With r²SCAN, we obtain for the Hf-Ti-Sn compound HfTi2Sn (space group Cmcm) a Hf 5d projected DOS at the Fermi level (states/eV per Hf atom) of 0.19, a Ti 3d projected DOS at the Fermi level (states/eV per Ti atom) of 0.56, a Sn 5s projected DOS at the Fermi level (states/eV per Sn atom) of 0.003 and a Sn 5p projected DOS at the Fermi level (states/eV per Sn atom) of 0.044.
Calculations on Tl2MnHf2Se6 (space group C2/m) with r2SCAN+rVV10 yield a me* (DOS) of 2.9 m_0, a NC (300 K) of 1.2e+20 cm⁻³, a splitting between the lowest CB and the next like-spin CB of 0.01 eV, a hole effective mass mp* of 0.66 m_0, a m*_DOS,h of 1.6 m_0 and an effective density of states for holes at room temperature of 4.9e+19 cm⁻³.
Calculations on Y2Pd5Ge2 (yttrium palladium germanide) (space group P4/mmm) with r²SCAN yield a minimum Ge–Ge interatomic distance of 2.42 Å, a nearest-neighbour Pd–Ge distance of 2.46 Å, a minimum Pd–Pd interatomic distance of 2.92 Å, a nearest-neighbour Y–Pd distance of 2.92 Å and a nearest-neighbour Y–Ge distance of 3.20 Å.
With r²SCAN, we obtain for YPu4O10 (yttrium plutonium oxide) (space group I4/m) a nearest-neighbour Pu–O distance of 2.30 Å and a nearest-neighbour Y–O distance of 2.36 Å.
Calculations on Br5GeRb2Tl (space group Cmc2_1) with r2SCAN+rVV10 yield an electric field gradient Vzz at Tl of 8.75 ×10²¹ V/m², a Tl quadrupolar asymmetry parameter ηQ of 0.19, an electric field gradient Vzz at Ge of -4.78 ×10²¹ V/m², a Ge quadrupolar asymmetry parameter ηQ of 0.54, an unsigned quadrupole coupling constant (QCC) of Ge of 22.7 MHz and a highest-frequency Ge NQR line of 3.69 MHz.
With r²SCAN, we obtain for Y6As3PSe2 (space group C2/m) a C44 of 83.4 GPa, a C55 of 49.2 GPa, a C66 of 45.5 GPa, a C15 of 17.4 GPa, a C25 of -9.4 GPa and a C35 of -7.0 GPa.
Calculations on NaUI6 (sodium uranium iodide) (space group C2) with r2SCAN+U yield an absolute local spin moment on U including SOC of 1.41 Bohr magnetons.
With r²SCAN, we obtain for the Sr-La-Ni compound SrLa2Ni2 (space group P4/mbm) a σ_abs/V for a small spherical nanoparticle in water at λ = 400–700 nm of 18 μm²/μm³ and a σ_abs/V for a small spherical nanoparticle in water at λ = 700–1350 nm of 5.6 μm²/μm³.